* Ni2VHfGe4 (P4mm, tetragonal): r²SCAN spin polarization around the Fermi energy -33.24 %, maximum spin magnetic moment on a single atom 0.953 Bohr magnetons
* ordered InP0.5As0.5 (I-42d, tetragonal): PET-OMAD-S (machine-learned potential) bulk modulus K 59 GPa
* ordered BeS0.5Se0.5 (P-4m2, tetragonal), under 4 GPa pressure: HSE06 computed E_gap 3.29 eV
* PdRhAs (P4/nmm, tetragonal): HSE06 bulk modulus K 171 GPa